First-principles data

crystal	space group	system	theory	remark	result
Sc₂YO₄(0 0 1) surface	No. 6	-	r²SCAN	on the first side of (001), next to Sc and Y	energy of dissociatively adsorbed H₂ with adjacent fragments, using the r²SCAN functional -2.09 eV
LaGe (lanthanum monogermanide)	No. 62	-	r²SCAN	the magnetic order is undecided	magnetic moment per atom 0.15 Bohr magnetons per atom
HoTeI(0 1 3) surface	No. 59	-	r2SCAN+rVV10	-	E_surf 0.24 J m-2
CuZr₄O₂(0 1 0) surface	No. 63	-	r²SCAN	-	work function Φ 3.30 eV
Ni₇Ta(10-11) surface	No. 187	-	r²SCAN	-	E_surf 2.58 J m-2
A15 PtMo₃(1 0 0) surface	-	-	r²SCAN	-	E_surf 2.89 J m-2
AlFe₂Tm	No. 194	-	r²SCAN	-	E_f -0.24 eV/atom
AgLiI₂	No. 122	-	r2SCAN+rVV10	-	Eb (hydrogenic donor) 158.4 meV; effective donor Bohr radius aD 8.6 Å; static permittivity εs in the screened Coulomb potential of a point charge 5.5
TaHfSi	No. 139	-	r²SCAN	-	magnetic moment per atom 0.00 Bohr magnetons per atom
VHgAgO₄	No. 5	-	r²SCAN	-	magnetic moment per atom 0.00 Bohr magnetons per atom
MgCaF₄	No. 15	-	DD-r2SCANH	-	calculated energy gap 13.04 eV
Ni₅ZrO₁₀B₂	No. 62	-	r2SCAN+U	-	volume per atom 9.8 A^3/atom
Ti₂HfN₂(1 0 5) surface	No. 71	-	r2SCAN+rVV10	-	E_surf 2.48 J m-2
MoHfO₄	No. 65	-	r2SCAN+rVV10	-	E_f -2.87 eV/atom
NiMn₂(0 0 1) surface	No. 62	-	r²SCAN	-	work function Φ 3.56 eV
UErTe₄	No. 44	-	r2SCAN+rVV10	-	density ρ 8.39 g/cm^3; E_compound − E_competing phases 8 meV/atom; DOS at EF 0.46 per eV per atom
MgIn2Se2S2	R-3m	-	r²SCAN	-	high-frequency dielectric constant ε∞ (r2SCAN) 5.78
FeGd₆Sb₂(10-10) surface	No. 189	-	r²SCAN	-	work function Φ 3.23 eV
Mo₂Te₃Se	No. 156	-	DD-RSH-CAM with spin-orbit coupling	-	calculated energy gap 0.91 eV
Ti₈Zn₇HgN₁₆	No. 1	-	r2SCANh	-	calculated band-gap energy (incl. SOC) 3.23 eV; density ρ 5.39 g/cm^3; E_compound − E_competing phases 70 meV/atom
In₂Mg₃Ge₃(1 0 1) surface	No. 62	-	r²SCAN	-	E_surf 0.59 J m-2
GaPtLi₂	No. 216	-	r²SCAN	-	E_f -0.69 eV/atom
CaAgZn	C2/m	(11-2) surface	r2SCAN+rVV10	-	E_surf 0.93 J m-2
Pb₃Zr₅	No. 193	-	PBEsol	-	density ρ 9.76 g/cm^3; E_compound − E_competing phases -7 meV/atom; DOS at EF 0.59 per eV per atom
Li2Ta4O11	R-3c	-	r2SCAN+rVV10	-	volume per atom 11.9 A^3/atom
VMo5	Cmmm	-	LDA	-	E_f -0.07 eV/atom
InCu₂BSe₄	No. 82	-	r²SCAN	-	E_f -0.34 eV/atom
Pd₁₅Zr₃Si₂	No. 123	-	r²SCAN	-	volume per atom 16.1 A^3/atom
GaZrHf₂N(0 1 1) surface	No. 63	-	r²SCAN	-	work function Φ 3.71 eV
Ga₂Ir₃Ba	No. 191	-	r²SCAN	-	density ρ 12.86 g/cm^3; E_compound − E_competing phases 47 meV/atom; energy of cohesion 5.34 eV/atom; DOS at EF 0.50 per eV per atom
Zn₄Hg₃Mg₈SrS₁₆(1 1 4) surface	No. 119	-	r²SCAN	-	E_surf 0.52 J m-2
Bi₂Ce₃S	No. 164	-	r²SCAN	-	calculated energy gap 0.00 eV